With HSE06 with independent particles, we obtain for Cs2LiAlAsP (C2/m) (wavelength: 450) a HSE06 high-frequency dielectric constant in the independent-particle approximation of 6.30.